* monoclinic Ca2Os2Ge2C (C2/m): r²SCAN nearest neighbours (Os–C) 1.87 Å, nearest neighbours (Os–Ge) 2.46 Å, nearest neighbours (Ca–C) 2.70 Å
* tetragonal RhPd12Pt3 (P4/mmm): r²SCAN nearest neighbours (Pd–Pd) 2.74 Å, nearest neighbours (Rh–Pd) 2.74 Å, nearest neighbours (Pd–Pt) 2.76 Å
* CeGeI6 (C2/m): r2SCAN+rVV10 nearest neighbours (Ge–I) 2.97 Å, nearest neighbours (Ce–I) 3.00 Å
* cubic CeFeF6 (Fm-3m): r2SCAN+U nearest neighbours (Fe–F) 1.94 Å, nearest neighbours (Ce–F) 2.31 Å
* tetragonal SbF5 (I4/m): r2SCAN+rVV10 nearest neighbours (Sb–F) 1.86 Å
* orthorhombic FeRh4Pt5 (Pmmm): r²SCAN nearest neighbours (Pt–Pt) 2.67 Å, nearest neighbours (Fe–Pt) 2.72 Å, nearest neighbours (Fe–Rh) 2.72 Å, nearest neighbours (Rh–Rh) 2.73 Å
* Rb4Sm3NpS8 (R-3m): r2SCAN+rVV10 nearest neighbours (Sm–S) 2.82 Å, nearest neighbours (Np–S) 2.83 Å, nearest neighbours (Rb–S) 3.32 Å
* La5AgGa4 (P4/mmm): r²SCAN nearest neighbours (La–Ga) 3.21 Å, nearest neighbours (La–Ag) 3.34 Å
* monoclinic Y6GeAs2Te3 (C2/m): r2SCAN+rVV10 nearest neighbours (Y–Ge) 2.86 Å, nearest neighbours (Y–As) 2.88 Å, nearest neighbours (Y–Te) 3.12 Å
* monoclinic C6H8N2O3S (P21/c): r2SCAN+rVV10 nearest neighbours (H–N) 1.01 Å, nearest neighbours (C–H) 1.08 Å, nearest neighbours (C–N) 1.37 Å, nearest neighbours (C–C) 1.38 Å, nearest neighbours (O–S) 1.46 Å
* CaYAl3O7 (P21): r²SCAN nearest neighbours (Al–O) 1.73 Å, nearest neighbours (Y–O) 2.28 Å, nearest neighbours (Ca–O) 2.36 Å
* triclinic C5H13KN2O9P2 (P-1): r2SCAN+rVV10 nearest neighbours (O–H) 0.97 Å, nearest neighbours (N–H) 1.05 Å, nearest neighbours (C–H) 1.08 Å, nearest neighbours (C–N) 1.33 Å, nearest neighbours (C–O) 1.42 Å, nearest neighbours (P–O) 1.51 Å
* cubic Tb4FeGa12 (Im-3m): r²SCAN nearest neighbours (Fe–Ga) 2.48 Å, nearest neighbours (Ga–Ga) 2.79 Å, nearest neighbours (Tb–Ga) 3.02 Å
* monoclinic Li3ReH8 (Cm): r²SCAN nearest neighbours (Re–H) 1.67 Å, nearest neighbours (Li–H) 1.85 Å
* orthorhombic BaLu2CoO5 (Pnma): r2SCAN+U nearest neighbours (Co–O) 2.00 Å, nearest neighbours (Lu–O) 2.26 Å, nearest neighbours (Ba–O) 2.70 Å
* orthorhombic YCo5P3 (Cmcm): r²SCAN nearest neighbours (Co–P) 2.11 Å, nearest neighbours (Y–P) 3.00 Å
* monoclinic Ni2Pd4Zn (C2/m): r²SCAN nearest neighbours (Ni–Pd) 2.59 Å, nearest neighbours (Pd–Zn) 2.61 Å
* monoclinic La4Pd10In21 (C2/m): r²SCAN nearest neighbours (Pd–In) 2.67 Å, nearest neighbours (La–In) 3.22 Å
* orthorhombic VMnB2 (Amm2): r²SCAN nearest neighbours (B–B) 1.79 Å, nearest neighbours (Mn–B) 2.21 Å, nearest neighbours (V–B) 2.21 Å
* monoclinic Ca2FeSbO6 (P21/m): r2SCAN+U nearest neighbours (Sb–O) 1.96 Å, nearest neighbours (Fe–O) 1.98 Å, nearest neighbours (Ca–O) 2.33 Å
* tetragonal CaCuAl3 (I4mm): r²SCAN nearest neighbours (Cu–Al) 2.43 Å, nearest neighbours (Ca–Al) 3.15 Å
* TaWMn4 (F-43m): r²SCAN nearest neighbours (Mn–Mn) 2.41 Å, nearest neighbours (Ta–Mn) 2.83 Å, nearest neighbours (W–Mn) 2.83 Å
* monoclinic Cu5Sn2S7 (Cc): r²SCAN nearest neighbours (Cu–S) 2.27 Å, nearest neighbours (Sn–S) 2.42 Å
* tetragonal YIn2F4 (I4/mmm): r²SCAN nearest neighbours (In–F) 2.17 Å, nearest neighbours (Y–F) 2.17 Å